Simulation summary

methylated amorphous SiO2 (a model of SiOCH), with 2.8 Si-CH3 and 1.4 OH per nm², reaction [C4H12NSi]* + Ru(acac)2(CO)2 → [C4H12NSi]Ru(acac)2(CO)* + CO (Ru(acac)2(CO)2 = bis(acetylacetonato)dicarbonylruthenium) at a full inhibitor layer of bis(dimethylamino)dimethylsilane (bound by SiMe2(NMe2)2 + H* → SiC4H12N* + C2H7N; 0.7 per nm²), 1.45 nm² cell, gas at 10 Pa
functional: transition-state theory on r2SCAN+rVV10
remark: not checked against measurements; one patch of a glass that a learned potential made; the slab may have a lower form; with estimated vibrations
log10 of the site-normalised net rate (s⁻¹) at 150 °C, parallel reactions not considered: -20.9
log10 of the site-normalised net rate (s⁻¹) at 250 °C, parallel reactions not considered: -17.5
log10 of the site-normalised net rate (s⁻¹) at 350 °C, parallel reactions not considered: -15.2